Bi2ZnB2O7 (space group Pba2), on the r2SCAN+rVV10 structure
functional: r2SCAN
electronic permittivity: 4.30

MgGa2S4 (space group C2/c)
functional: LDA
electronic permittivity: 6.07